Simulation summary

Crystal  Case  Functional  Remark  Result
Au(111)/wz-Al₀.₆₇Sc₀.₃₃N(0001)/Au(111) heterostructure under short-circuit conditions  film: 8 cation layers, single domain, alloy ordering: zigzag minority-cation chains, electrodes: FCC Au strained to film, interfaces: abrupt  PBEsol on r2SCAN+rVV10 geometries  the same calculation in r2SCAN+rVV10 missed its lab check; an electrode reconstructed; includes any change in the interface's bonding  change in electron Schottky barrier height on polarization reversal (P away from minus toward the electrode) 0.62 eV
short-circuited WN(0001)/HfO₂(001)/WN(0001) capacitor with a polar Pca2_1 film and W-terminated electrodes  8-cation-layer monodomain film, abrupt interfaces, NiAs-type WN electrodes strained to match, cubic fluorite as the polarization reference  r2SCAN+rVV10  this method missed its lab check; the electrode is strained by up to 6.7%; includes any change in the interface's bonding  change in electron Schottky barrier height on polarization reversal (P away from minus toward the electrode) -0.41 eV; change in electron Schottky barrier height on polarization reversal, scaled to a thick film (P away from minus toward the electrode) -0.38 eV; effective screening length λ -0.031 Å
wurtzite-phase AlN (0001) layer between two grounded Zr-terminated ZrB₂ (0001) contacts  single-domain film of 8 cation layers, abrupt interfaces, AlB₂-type ZrB₂ coherently strained to the film  LDA on r2SCAN+rVV10 geometries  the same calculation in r2SCAN+rVV10 missed its lab check; includes any change in the interface's bonding  change in electron Schottky barrier height on polarization reversal (P away from minus toward the electrode) -2.05 eV
a shorted capacitor of wurtzite AlN (0001) between C-ended TaC(111) electrodes  8 cation planes thick, rock-salt TaC strained to fit the film, abrupt single-domain model  RPBE on r2SCAN+rVV10 geometries  the same calculation in r2SCAN+rVV10 missed its lab check; includes any change in the interface's bonding  change in electron Schottky barrier height on polarization reversal (P away from minus toward the electrode) -1.60 eV
hexagonal wurtzite Al₀.₇₅Sc₀.₂₅N(0001) slab between the C-terminated (111) surfaces of two TaC electrodes shorted together  ferroelectric: 8 cation layers, single domain, ordering: zigzag minority-cation chains, electrodes: rock-salt TaC strained to the ferroelectric, interfaces: abrupt  PBEsol on r2SCAN+rVV10 geometries  the same calculation in r2SCAN+rVV10 missed its lab check; includes any change in the interface's bonding  change in electron Schottky barrier height on polarization reversal (P away from minus toward the electrode) -0.70 eV
a shorted capacitor of wurtzite AlN (0001) between Ti-ended TiC(111) electrodes  8 cation planes thick, rock-salt TiC strained to fit the film, abrupt single-domain model  PBEsol on r2SCAN+rVV10 geometries  the same calculation in r2SCAN+rVV10 missed its lab check; includes any change in the interface's bonding  change in electron Schottky barrier height on polarization reversal (P away from minus toward the electrode) -0.73 eV
short-circuited TiB₂(0001)/HfO₂(001)/TiB₂(0001) capacitor with a polar Pca2_1 film and B-terminated electrodes  8-cation-layer monodomain film, abrupt interfaces, AlB₂-type TiB₂ electrodes strained to match, cubic fluorite as the polarization reference  TASK on r2SCAN+rVV10 geometries  the same calculation in r2SCAN+rVV10 missed its lab check; includes any change in the interface's bonding  change in electron Schottky barrier height on polarization reversal (P away from minus toward the electrode) -0.59 eV
shorted metal-ferroelectric-metal structure of Pca2_1 Hf₀.₅Zr₀.₅O₂(001) with Mo(110) as top and bottom electrodes  8 cation planes thick, ordered alloy, bcc Mo strained to fit the film, single domain, polarization counted from cubic fluorite, with Si in place of all the outermost cations at its top interface, at the bottom electrode  LDA on r2SCAN+rVV10 geometries  the same calculation in r2SCAN+rVV10 missed its lab check; an interface reacted; includes any change in the interface's bonding  change in electron Schottky barrier height on polarization reversal (P away from minus toward the electrode) 0.04 eV
a shorted capacitor of wurtzite Al0.67Sc0.33N (0001) between B-ended ZrB2(0001) electrodes  8 cation planes thick, ordered alloy with zigzag chains of the rarer cation, AlB2-type ZrB2 strained to fit the film, abrupt single-domain model  TASK on r2SCAN+rVV10 geometries  the same calculation in r2SCAN+rVV10 missed its lab check; includes any change in the interface's bonding  change in electron Schottky barrier height on polarization reversal (P away from minus toward the electrode) -1.20 eV
T-phase (P4mm) PbTiO₃ (001) layer between two grounded Pt (001) contacts  16 cation planes thick, ending in TiO2 below and PbO above, fcc Pt strained to fit the film, abrupt single-domain model, at the bottom electrode  LDA on r2SCAN+rVV10 geometries  the same calculation in r2SCAN+rVV10 missed its lab check; a band edge is near the Fermi level in r2SCAN+rVV10, so carriers may spill into the film; includes any change in the interface's bonding  change in electron Schottky barrier height on polarization reversal (P away from minus toward the electrode) 0.84 eV
shorted metal-ferroelectric-metal structure of Pca2_1 Hf₀.₅Zr₀.₅O₂(001) with W(110) as top and bottom electrodes  8 cation planes thick, ordered alloy, bcc W strained to fit the film, abrupt single-domain model, polarization counted from cubic fluorite, with Al in place of all the outermost cations and 1/2 O removed for each outermost cation at its top interface, at the top electrode  RPBE on r2SCAN+rVV10 geometries  the same calculation in r2SCAN+rVV10 missed its lab check; includes any change in the interface's bonding  change in electron Schottky barrier height on polarization reversal (P away from minus toward the electrode) 0.86 eV
a shorted capacitor of polar (Pca21) Hf0.5Zr0.5O2 (111) between Rh(111) electrodes  6 cation planes thick, ordered alloy, fcc Rh strained to fit the film, abrupt single-domain model, polarization counted from cubic fluorite  PBEsol on r2SCAN+rVV10 geometries  the same calculation in r2SCAN+rVV10 missed its lab check; includes any change in the interface's bonding  change in electron Schottky barrier height on polarization reversal (P away from minus toward the electrode) -0.09 eV
shorted ferroelectric capacitor with P4mm BaTiO₃(001) meeting the terminal Rh plane of RhAl(001) at both interfaces  TiO₂-terminated film of 17 cation planes, RhAl electrodes (CsCl structure) coherently strained to the film, sharp interfaces, monodomain  RPBE on r2SCAN+rVV10 geometries  the same calculation in r2SCAN+rVV10 missed its lab check; the electrode is strained by up to 5.7%; carriers spilled into the film in r2SCAN+rVV10, so barriers and fields reflect a pinned band edge, not the interface; includes any change in the interface's bonding  change in electron Schottky barrier height on polarization reversal (P away from minus toward the electrode) 0.46 eV
short-circuited RuO₂(100)/HfO₂(001)/RuO₂(100) capacitor with a polar Pca2_1 film and O-terminated electrodes  8 cation planes thick, rutile RuO2 strained to fit the film, abrupt single-domain model, polarization counted from cubic fluorite  PBEsol on r2SCAN+rVV10 geometries  the same calculation in r2SCAN+rVV10 missed its lab check; an electrode reconstructed; sensitive to spin; includes any change in the interface's bonding  change in electron Schottky barrier height on polarization reversal (P away from minus toward the electrode) 1.55 eV
Al(111)/wz-Al₀.₆₇Sc₀.₃₃N(0001)/Al(111) heterostructure under short-circuit conditions  8 cation planes thick, ordered alloy with zigzag chains of the rarer cation, fcc Al strained to fit the film, abrupt single-domain model, with 1 N removed and 1 O added for each outermost cation at its top interface, at the bottom electrode  LDA on r2SCAN+rVV10 geometries  the same calculation in r2SCAN+rVV10 missed its lab check; an electrode reconstructed; carriers spilled into the film in r2SCAN+rVV10, so barriers and fields reflect a pinned band edge, not the interface; includes any change in the interface's bonding  change in electron Schottky barrier height on polarization reversal (P away from minus toward the electrode) -0.32 eV
hexagonal wurtzite Zn₀.₆₇Mg₀.₃₃O(0001) slab between the N-terminated (111) surfaces of two NbN electrodes shorted together  ferroelectric: 8 cation layers, single domain, ordering: zigzag minority-cation chains, electrodes: rock-salt NbN strained to the ferroelectric, interfaces: abrupt  r2SCAN+rVV10  this method missed its lab check; an electrode reconstructed; a band edge is near the Fermi level in r2SCAN+rVV10, so carriers may spill into the film; includes any change in the interface's bonding  change in electron Schottky barrier height on polarization reversal (P away from minus toward the electrode) -0.21 eV; change in electron Schottky barrier height on polarization reversal, scaled to a thick film (P away from minus toward the electrode) -0.21 eV; effective screening length λ -0.011 Å
a shorted capacitor of wurtzite GaN (0001) between C-ended TiC(111) electrodes  8 cation planes thick, rock-salt TiC strained to fit the film, single domain  LDA on r2SCAN+rVV10 geometries  the same calculation in r2SCAN+rVV10 missed its lab check; an interface reacted; a band edge is near the Fermi level in r2SCAN+rVV10, so carriers may spill into the film; includes any change in the interface's bonding  change in electron Schottky barrier height on polarization reversal (P away from minus toward the electrode) -1.49 eV
shorted SrRuO₃(001)/PbTiO₃(001)/SrRuO₃(001) MFM stack (tetragonal P4mm ferroelectric, RuO₂ electrode termination)  abrupt interfaces, cubic-phase perovskite SrRuO₃ strained to match a single-domain, PbO-terminated film of 9 cation planes  RPBE on r2SCAN+rVV10 geometries  the same calculation in r2SCAN+rVV10 missed its lab check; the film is so thin that its interfaces distort its middle; a band edge may be pinned at the Fermi level; includes any change in the interface's bonding  change in electron Schottky barrier height on polarization reversal (P away from minus toward the electrode) 0.57 eV
hexagonal wurtzite Al₀.₆₇Sc₀.₃₃N(0001) slab between the Ti-terminated (111) surfaces of two TiN electrodes shorted together  8 cation planes thick, ordered alloy with zigzag chains of the rarer cation, at -2% biaxial strain, rock-salt TiN strained to fit the film, abrupt single-domain model  PBEsol with a finer k-mesh on r2SCAN+rVV10 geometries  the same calculation in r2SCAN+rVV10 missed its lab check; the electrode is strained by up to 7.5%; includes any change in the interface's bonding  change in electron Schottky barrier height on polarization reversal (P away from minus toward the electrode) -1.09 eV
(0001) slab of AlN in the wurtzite structure between the MoO₂ faces of shorted SrMoO₃(001) electrodes  8 cation planes thick, cubic perovskite SrMoO3 strained to fit the film, single domain  spin-polarized r2SCAN+rVV10 on geometries relaxed without spin  the same calculation in r2SCAN+rVV10 missed its lab check; an electrode reconstructed; an interface reacted; sensitive to spin; includes any change in the interface's bonding  change in electron Schottky barrier height on polarization reversal (P away from minus toward the electrode) 1.35 eV
T-phase (P4mm) BaTiO₃ (001) layer between two grounded Pt (001) contacts  25 cation planes thick, ending in TiO2, fcc Pt strained to fit the film, abrupt single-domain model  PBEsol on r2SCAN+rVV10 geometries  the same calculation in r2SCAN+rVV10 missed its lab check; carriers spilled into the film in r2SCAN+rVV10, so barriers and fields reflect a pinned band edge, not the interface; includes any change in the interface's bonding  change in electron Schottky barrier height on polarization reversal (P away from minus toward the electrode) 0.50 eV
shorted metal-ferroelectric-metal structure of Pca2_1 Hf₀.₅Zr₀.₅O₂(001) with Nb(110) as top and bottom electrodes  single-domain cation-ordered film of 8 cation layers, sharp interfaces, bcc Nb electrodes strained to the film lattice, P relative to cubic fluorite  r2SCAN+rVV10  this method missed its lab check; includes any change in the interface's bonding  change in electron Schottky barrier height on polarization reversal (P away from minus toward the electrode) 0.23 eV; change in electron Schottky barrier height on polarization reversal, scaled to a thick film (P away from minus toward the electrode) 0.24 eV; effective screening length λ 0.019 Å
a shorted capacitor of polar (Pca21) Hf0.5Zr0.5O2 (111) between Ru(0001) electrodes  6 cation planes thick, ordered alloy, hcp Ru strained to fit the film, abrupt single-domain model, polarization counted from cubic fluorite, with Si in place of all the outermost cations at its top interface, at the top electrode  RPBE on r2SCAN+rVV10 geometries  the same calculation in r2SCAN+rVV10 missed its lab check; includes any change in the interface's bonding  change in electron Schottky barrier height on polarization reversal (P away from minus toward the electrode) -0.60 eV
shorted metal-ferroelectric-metal structure of Pca2_1 ZrO₂(001) with W(110) as top and bottom electrodes  6-cation-plane slab, tungsten in the bcc structure strained in plane to fit the ferroelectric, abrupt interfaces, no domain walls, polarization taken relative to the cubic CaF2-type phase  PBEsol on r2SCAN+rVV10 geometries  the same calculation in r2SCAN+rVV10 missed its lab check; the film is so thin that its interfaces distort its middle; includes any change in the interface's bonding  change in electron Schottky barrier height on polarization reversal (P away from minus toward the electrode) -0.14 eV
hexagonal wurtzite Al₀.₆₇Sc₀.₃₃N(0001) slab between the N-terminated (111) surfaces of two HfN electrodes shorted together  ferroelectric: 8 cation layers, single domain, ordering: zigzag minority-cation chains, electrodes: rock-salt HfN strained to the ferroelectric, interfaces: abrupt  TASK on r2SCAN+rVV10 geometries  the same calculation in r2SCAN+rVV10 missed its lab check; an electrode reconstructed; includes any change in the interface's bonding  change in electron Schottky barrier height on polarization reversal (P away from minus toward the electrode) 0.93 eV
shorted metal-ferroelectric-metal structure of Pca2_1 Hf₀.₅Zr₀.₅O₂(001) with Al(110) as top and bottom electrodes  idealized single-domain stack with sharp interfaces, ordered alloy film of 8 cation planes, its in-plane lattice imposed on cubic close-packed Al, polarization taken as the change from cubic fluorite  PBEsol with a finer k-mesh on r2SCAN+rVV10 geometries  the same calculation in r2SCAN+rVV10 missed its lab check; the electrode is strained by up to 6.9%; an electrode reconstructed; includes any change in the interface's bonding  change in electron Schottky barrier height on polarization reversal (P away from minus toward the electrode) -0.31 eV
a shorted capacitor of wurtzite GaN (0001) between Mo-ended MoN(0001) electrodes  8 cation planes thick, NiAs-type MoN strained to fit the film, single domain  PBEsol with a finer k-mesh on r2SCAN+rVV10 geometries  the same calculation in r2SCAN+rVV10 missed its lab check; an interface reacted; carriers spilled into the film in r2SCAN+rVV10, so barriers and fields reflect a pinned band edge, not the interface; includes any change in the interface's bonding  change in electron Schottky barrier height on polarization reversal (P away from minus toward the electrode) -0.54 eV
metal-ferroelectric-metal stack of (001)-oriented Pca2_1 Hf₀.₅Zr₀.₅O₂ and Si-terminated MoSi₂(001) at zero bias  8 cation planes thick, ordered alloy, tetragonal MoSi2 strained to fit the film, abrupt single-domain model, polarization counted from cubic fluorite  PBEsol on r2SCAN+rVV10 geometries  the same calculation in r2SCAN+rVV10 missed its lab check; includes any change in the interface's bonding  change in electron Schottky barrier height on polarization reversal (P away from minus toward the electrode) -0.64 eV
Pd(110)/wz-AlN(0001)/Pd(110) heterostructure under short-circuit conditions  idealized single-domain stack with sharp interfaces, film of 8 cation planes, its in-plane lattice imposed on cubic close-packed Pd  r2SCAN+rVV10  this method missed its lab check; includes any change in the interface's bonding  change in electron Schottky barrier height on polarization reversal (P away from minus toward the electrode) 0.86 eV; change in electron Schottky barrier height on polarization reversal, scaled to a thick film (P away from minus toward the electrode) 0.89 eV; effective screening length λ 0.029 Å
short-circuited ZrB₂(0001)/Hf₀.₅Zr₀.₅O₂(001)/ZrB₂(0001) capacitor with a polar Pca2_1 film and Zr-terminated electrodes  8 cation layers thick, ordered alloy, AlB₂-type ZrB₂ strained to match the film, abrupt interfaces, single domain, polarization relative to cubic fluorite  RPBE on r2SCAN+rVV10 geometries  the same calculation in r2SCAN+rVV10 missed its lab check; includes any change in the interface's bonding  change in electron Schottky barrier height on polarization reversal (P away from minus toward the electrode) 0.37 eV
shorted ferroelectric capacitor with P4mm PbTiO₃(001) meeting the terminal Rh plane of RhAl(001) at both interfaces  16 cation planes thick, ending in TiO2 below and PbO above, CsCl-type RhAl strained to fit the film, abrupt single-domain model, at the top electrode  r2SCAN+rVV10  this method missed its lab check; the electrode is strained by up to 7.8%; carriers spilled into the film in r2SCAN+rVV10, so barriers and fields reflect a pinned band edge, not the interface; includes any change in the interface's bonding  change in electron Schottky barrier height on polarization reversal (P away from minus toward the electrode) 0.11 eV; change in electron Schottky barrier height on polarization reversal, scaled to a thick film (P away from minus toward the electrode) 0.12 eV; effective screening length λ 0.006 Å
short-circuited TiN(111)/Hf₀.₅Zr₀.₅O₂(001)/TiN(111) capacitor with a polar Pca2_1 film and Ti-terminated electrodes  8 cation planes thick, ordered alloy, rock-salt TiN strained to fit the film, abrupt single-domain model, polarization counted from cubic fluorite, with Ti in place of all the outermost cations at its top interface, at the top electrode  PBEsol with a finer k-mesh on r2SCAN+rVV10 geometries  the same calculation in r2SCAN+rVV10 missed its lab check; sensitive to spin; includes any change in the interface's bonding  change in electron Schottky barrier height on polarization reversal (P away from minus toward the electrode) 0.53 eV